DFT results

[RPBE//rev-vdW-DF2] decomposition of surface-bound SiH4 to surface-bound SiH3 and H on Si-terminated PtSi(011) (b < a < c) bearing an Pt precoverage of 17.7 per nm², surface cell area 1.58 nm² (remark: a bond is so stretched that an adsorbate may be little more than its pieces; the saddle has no imaginary mode on a rigid slab): reverse E_a relative to isolated adsorbed products = 1.82 eV
[rev-vdW-DF2] splitting of surface-bound HI into hydrogen and iodine adatoms on the (111) face of iridium precovered with 13.6 fluorine atoms per square nanometer, surface cell area 1.03 nm² (remark: this method missed its lab check on clean surfaces' barriers): reverse E_a relative to isolated adsorbed products = 0.80 eV
[optB88-vdW//rev-vdW-DF2] reaction of adsorbed CH3CH2OH with adsorbed F to give adsorbed CH3CH2O and adsorbed HF on Ru(0001) pre-covered with 11.8 F atoms per nm², surface cell area 1.02 nm² (remark: the same calculation in rev-vdW-DF2 missed its lab check on clean surfaces' barriers; an adsorbed state may be short-lived): reverse E_a relative to isolated adsorbed products = 1.32 eV
[optB88-vdW//rev-vdW-DF2] Si2H6* dissociation to 2 SiH3* on the Mo(110) surface covered with 1.7 (CH3)3CN per nm², surface cell area 1.75 nm² (remark: the same calculation in rev-vdW-DF2 missed its lab check on clean surfaces' barriers; an adsorbed state may be short-lived; the path may rise further; only an estimate, as no saddle converged; further bonds break past the saddle): reverse E_a relative to isolated adsorbed products = 4.28 eV